DFT results

Crystal, Symmetry, Case, Functional, Remark, Result
trigonal Mg2SrN2, P-3m1, -, PET-OMat-S (machine-learned potential), without LO-TO splitting, highest zone-center phonon frequency 475 cm⁻¹
orthorhombic Ti4HfN5, Immm, -, GGA-PBE, -, formation energy -1.92 eV per atom
C3Si, R3m, -, r2SCAN meta-GGA, -, computed smallest direct gap 3.541 eV
orthorhombic RbP3C5, Amm2, with the lattice vectors of RbB3C5, GGA-PBE, -, computed band gap 0.00 eV
WSeTe, -, 2D slab, r2SCAN+rVV10, doubtful, electron affinity 3.90 eV
monoclinic NiPd3Co2Fe2, P2/m, ε_biax = -0.8% in the (001) plane, GGA-PBE, -, "density of states within about 0.2 eV of the Fermi level 0.893 states/eV per atom; spin polarisation near the Fermi level -69.30 %; largest spin moment on one atom 2.937 μB; energy relative to the unstrained cell 2.031 meV/atom; mean in-plane stress, positive in tension -3.099 GPa"
monoclinic CrTi3Zr3N7, Cm, -, r2SCAN meta-GGA, -, net magnetic moment 0.17 μB per atom
tetragonal InBP2, P-4m2, -, GGA-PBE, -, shear modulus (Hill average) 54.83 GPa; Young's modulus (Hill average) 137.2 GPa; elastic constant C11 167.0 GPa; elastic constant C12 32.10 GPa; elastic constant C13 61.25 GPa
MgZnTe2, P3m1, -, GW (G0W0@PBE), -, computed band gap 2.33 eV
hexagonal MoSeTe, P63mc, ε_biax = -1.6% in the (0001) plane, DFT-LDA, -, computed band gap 0.57 eV
W2S3Se, P-3m1, +2.4% biaxial strain in the (0001) plane, r2SCAN+rVV10, -, "energy relative to the unstrained cell 18.76 meV/atom; mean in-plane stress, positive in tension 6.444 GPa"
trigonal MoWSe2Te2, P3m1, at a pressure of 1.5 GPa, DFT-LDA, -, computed band gap 0.51 eV
Cr2SbTe, P-6m2, -2.4% biaxial strain in the (0001) plane, DFT-LDA, -, net magnetic moment 1.62 μB per atom
tetragonal GeSiO4, I41md, "ε_[110] = +1%, uniaxial", HSE06@PBE, -, computed smallest direct gap 4.968 eV
cubic TiZrCaBaO6, F-43m, -, GGA-PBEsol, -, volume 13.0 Å³ per atom
rhombohedral NiGaO3, R-3, -, PW91, "not the ground state; doubtful: the run may have ended in a false, metastable or unconverged electronic or spin state", net magnetic moment 0.00 μB per atom